DFT results

When an In atom (bonded to 6 O; 3.51 Å from the defect) at an O vacancy (charge +2; the missing O was bonded to 4 In; nearest metals In at 2.1 Å, In at 2.3 Å, In at 2.6 Å, In at 2.7 Å and In at 3.3 Å) in amorphous In$_{2}$O$_{3}$ is calculated with HSE06 on r2SCAN geometries (remark: such values missed their lab check, which had only other elements; a learned potential made the glass), the ¹¹⁵In nuclear quadrupole coupling constant (C_Q) is 151 MHz.
We ran DFT-r2SCAN on an In atom (bonded to 6 O; to 7 O without the defect; 2.45 Å from the defect) at an O vacancy (charge +2; the missing O was bonded to 2 In and 2 Zn; nearest metals Zn at 2.4 Å, In at 2.5 Å, Zn at 2.7 Å, In at 2.8 Å and Zn at 2.9 Å) in amorphous In-Zn oxide (In:Zn = 1:1) (remark: such values missed their lab check, which had only other elements; a learned potential made the glass) and found that its ¹¹⁵In nuclear quadrupole coupling constant (C_Q) is -168 MHz and its EFG asymmetry parameter η is 0.30.
When an In atom (bonded to 5 O; 3.85 Å from the defect) at an O vacancy (charge 0; the missing O was bonded to 3 In and 1 Zn; nearest metals In at 1.8 Å, In at 2.0 Å, Zn at 2.5 Å, In at 2.7 Å and In at 3.5 Å) in amorphous InZnO_x (In/Zn = 1/3) is calculated with HSE06 on r2SCAN geometries (remark: such values missed their lab check, which had only other elements; a learned potential made the glass; it may ionize in a larger cell), the ¹¹⁵In nuclear quadrupole coupling constant (C_Q) is 260 MHz.
We ran HSE06 on r2SCAN geometries on an In atom (bonded to 5 O; 3.93 Å from the defect) at an O vacancy (charge +2; the missing O was bonded to 3 In and 1 Zn; nearest metals Zn at 2.0 Å, In at 2.4 Å, In at 2.5 Å, In at 2.6 Å and In at 3.3 Å) in amorphous InZnO_x (In/Zn = 2/1) (remark: such values missed their lab check, which had only other elements; a learned potential made the glass) and found that its ¹¹⁵In nuclear quadrupole coupling constant (C_Q) is 226 MHz.
We ran r2SCAN with semicore states on an In atom (bonded to 6 O at 2.08 to 2.23 Å) in amorphous mixed oxide of indium, gallium and zinc in the atomic proportions 4:1:1 (quenched, defect-free, sample ID 5) (remark: such values missed their lab check, which had only other elements; a learned potential made the glass) and found that its ¹¹⁵In nuclear quadrupole coupling constant (C_Q) is 183 MHz.
We ran r2SCAN with semicore states on an In atom (bonded to 6 O at 2.08 to 2.48 Å) in amorphous InGaO_x (In/Ga = 1/2) (quenched, defect-free, sample ID 4) (remark: such values missed their lab check, which had only other elements; a learned potential made the glass) and found that its ¹¹⁵In nuclear quadrupole coupling constant (C_Q) is 203 MHz.
When an In atom (bonded to 6 O at 2.05 to 2.32 Å) in amorphous InGaO_x (In/Ga = 2/1) (quenched, defect-free, sample ID 6) is calculated with LAK on r2SCAN geometries (remark: such values missed their lab check, which had only other elements; a learned potential made the glass; the sign means little, as η is near 1), the ¹¹⁵In nuclear quadrupole coupling constant (C_Q) is 283 MHz.
When an In atom (bonded to 5 O; 3.84 Å from the defect) at an O vacancy (charge 0; the missing O was bonded to 2 In, 1 Ga and 1 Zn; nearest metals In at 1.4 Å, Ga at 1.7 Å, In at 2.5 Å, Zn at 2.6 Å and In at 3.5 Å) in amorphous In-Ga-Zn oxide (In:Ga:Zn = 10:1:1) is calculated with HSE06 on r2SCAN geometries (remark: such values missed their lab check, which had only other elements; a learned potential made the glass), the ¹¹⁵In nuclear quadrupole coupling constant (C_Q) is 166 MHz.
When an In atom (bonded to 6 O; 2.18 Å from the defect) at an O vacancy (charge +2; the missing O was bonded to 4 In; nearest metals In at 2.2 Å, In at 2.2 Å, In at 2.4 Å, In at 2.4 Å and In at 3.0 Å) in amorphous In-Zn oxide (In:Zn = 5:1) is calculated with LAK on r2SCAN geometries (remark: such values missed their lab check, which had only other elements; a learned potential made the glass), the ¹¹⁵In nuclear quadrupole coupling constant (C_Q) is -154 MHz.
When an In atom (bonded to 6 O at 2.12 to 2.53 Å) in amorphous mixed oxide of indium, gallium and zinc in the atomic proportions 3:1:1 (quenched, defect-free, sample ID 7) is calculated with r2SCAN with semicore states (remark: such values missed their lab check, which had only other elements; a learned potential made the glass), the ¹¹⁵In nuclear quadrupole coupling constant (C_Q) is 222 MHz.
When an In atom (bonded to 5 O; 3.08 Å from the defect) at an O vacancy holding one H (charge -1; as H on metal; the missing O was bonded to 1 In and 2 Ga; nearest metals Ga at 1.7 Å, Ga at 2.1 Å, Ga at 2.5 Å, In at 3.2 Å and In at 3.4 Å) in amorphous mixed oxide of indium, gallium and zinc in the atomic proportions 1:2:1 is calculated with LAK on r2SCAN geometries (remark: such values missed their lab check, which had only other elements; a learned potential made the glass; metals trap two of the electrons, and in HSE06 such forms are almost never as stable as charge +1; includes a lasting rearrangement of the glass), the ¹¹⁵In nuclear quadrupole coupling constant (C_Q) is -283 MHz.
We ran LAK on r2SCAN geometries on an In atom (bonded to 5 O; 2.66 Å from the defect) at an O vacancy holding two H (charge +2; as one H on metal and a hydroxyl; the missing O was bonded to 3 In and 1 Ga; nearest metals In at 2.1 Å, Ga at 2.2 Å, In at 2.2 Å, In at 2.5 Å and In at 3.4 Å) in amorphous InGaO_x (In/Ga = 3/1) (remark: such values missed their lab check, which had only other elements; a learned potential made the glass) and found that its ¹¹⁵In nuclear quadrupole coupling constant (C_Q) is 284 MHz.
When an In atom (bonded to 5 O; 3.00 Å from the defect) at interstitial H (charge -1; as a hydroxyl; nearest metals Zn at 2.6 Å, Zn at 2.6 Å, In at 2.6 Å, In at 2.8 Å and In at 2.8 Å) in amorphous mixed oxide of indium, gallium and zinc in the atomic proportions 2:1:3 is calculated with HSE06 on r2SCAN geometries (remark: such values missed their lab check, which had only other elements; a learned potential made the glass; it may ionize in a larger cell; metals trap two of the electrons, and in HSE06 such forms are almost never as stable as charge +1; includes a lasting rearrangement of the glass; the sign means little, as η is near 1), the ¹¹⁵In nuclear quadrupole coupling constant (C_Q) is 312 MHz.
We ran DFT-r2SCAN on an In atom (with a share of the trapped electrons; neighbours O at 2.10, 2.12, 2.18 and 2.34 Å; nearest metal In at 2.93 Å; 1.58 Å from the defect) at an O vacancy with one H 4.2 Å away (charge -1; as H on metal; the missing O was bonded to 2 In, 1 Ga and 1 Zn; the metals nearest to the vacant site are In at 1.6 Å, In at 2.0 Å, Zn at 2.2 Å, Ga at 3.3 Å and Ga at 3.4 Å) in amorphous InGaZnO$_{4}$ (remark: such values missed their lab check, which had only other elements; a learned potential made the glass; metals trap two of the electrons, and in HSE06 such forms are almost never as stable as charge +1) and found that its ¹¹⁵In nuclear quadrupole coupling constant (C_Q) is 245 MHz and its EFG asymmetry parameter η is 0.34.
When an In atom (bonded to 5 O at 2.08 to 2.19 Å) in amorphous mixed oxide of indium, gallium and zinc in the atomic proportions 2:1:2 (quenched, defect-free, sample ID 6) is calculated with r2SCAN with semicore states (remark: such values missed their lab check, which had only other elements; a learned potential made the glass), the ¹¹⁵In nuclear quadrupole coupling constant (C_Q) is -60 MHz.
We ran DFT-r2SCAN on an In atom (bonded to 4 O; 3.79 Å from the defect) at interstitial H (charge -1; as a hydroxyl; nearest metals Zn at 2.5 Å, Zn at 2.5 Å, Zn at 2.6 Å, Zn at 2.7 Å and In at 2.9 Å) in amorphous InZnO_x (In/Zn = 1/5) (remark: such values missed their lab check, which had only other elements; a learned potential made the glass; it may ionize in a larger cell; metals trap two of the electrons, and in HSE06 such forms are almost never as stable as charge +1; includes a lasting rearrangement of the glass) and found that its ¹¹⁵In nuclear quadrupole coupling constant (C_Q) is -204 MHz and its EFG asymmetry parameter η is 0.62.